Simulation summary

1. ScIr3B (space group P4/mbm): DFT-r2SCAN calculated band gap E$_{g}$ 0.00 eV
2. La$_{2}$Pt$_{2}$O$_{7}$ (space group Fd$\bar{3}$m): DFT-HSE06 calculated band gap E$_{g}$ 2.50 eV
3. Ag$_{2}$CdGeTe$_{4}$ (space group I$\bar{4}$): HSE06+D3 calculated band gap E$_{g}$ 0.96 eV
4. aluminum antimonide (space group P4$_{2}$/mnm): DFT-HSE06 calculated band gap E$_{g}$ 1.35 eV; vs lab value: AlSb (phase not stated): band gap 1.6 eV (indirect, conduction minimum at X)
5. cesium hexafluorotantalate (space group R$\bar{3}$): DD-r2SCANH with spin-orbit coupling calculated band gap E$_{g}$ 12.03 eV
6. SrY4Ge3Si2O17 (space group P21/m): DFT-HSE06 calculated band gap E$_{g}$ 5.60 eV
7. Co$_{2}$Ti$_{10}$N$_{5}$I$_{3}$ (space group P$\bar{4}$m2): DFT-r2SCAN calculated band gap E$_{g}$ 0.00 eV
8. Ti$_{2}$Ru$_{4}$BeSi (space group I4$_{1}$/amd): DFT-r2SCAN calculated band gap E$_{g}$ 0.00 eV
9. Mg3Ta3Nb3O11 (space group P3m1): DFT-HSE06 calculated band gap E$_{g}$ 1.28 eV
10. SrCaF (space group P4/nmm): DFT-r2SCAN calculated band gap E$_{g}$ 0.00 eV
11. Zn$_{2}$Ti$_{3}$O$_{8}$ (space group R32): r2SCANh calculated band gap E$_{g}$ 3.44 eV
12. ordered ZrAs$_{0.5}$P$_{0.5}$ (space group P6$_{3}$/mmc): DFT-r2SCAN calculated band gap E$_{g}$ 0.00 eV
13. ZrO2 (space group P42/nmc): G0W0 with spin-orbit coupling calculated band gap E$_{g}$ 6.06 eV; vs lab value: band gap 5.8 eV (tetragonal)
14. ordered TlAgTe$_{0.5}$S$_{0.5}$ (space group P2$_{1}$/m): DFT-HSE06 calculated band gap E$_{g}$ 1.07 eV
15. Hg$_{2}$VO$_{3}$ (space group P$\bar{1}$): DD-r2SCANH with spin-orbit coupling calculated band gap E$_{g}$ 1.12 eV
16. aluminum titanate (space group C2/c): DFT-HSE06 calculated band gap E$_{g}$ 4.15 eV